Calculations on a 2D slab of ε-indium monoselenide (layer count 2) with PBEsol+D3 yield an IP of 5.66 eV. Calculations on the (100) surface plane of tetragonal GeSc₂Te₄ (I4̄m2, tetragonal) (8.8 Å slab) with LDA yield an IP of 5.10 eV. With TASK, we obtain for the (112̄0) surface plane of LiNbO3-type magnesium metastannate (5.3 Å slab) an IP of 6.50 eV. Calculations on a 2D slab of AgBSe₂ with HISS yield an IP of 6.52 eV. Calculations on the (010) surface plane of monoclinic ScBi₂AlO₆ (P2₁/c, monoclinic) (8.4 Å slab) with PBEsol yield an IP of 5.52 eV. With HSE06, we obtain for the (010) surface plane of orthorhombic KTl₂Br₃ (Immm, orthorhombic) (6.5 Å slab) an IP of 6.04 eV. Calculations on a 2D slab of cadmium iodide with LDA yield an IP of 6.17 eV. With r2SCAN+rVV10, we obtain for a 2D slab of monoclinic Sn₄Ge₄Se₅Te₃ (Pm, monoclinic) (layer count 2) (remark: doubtful) an IP of 4.29 eV.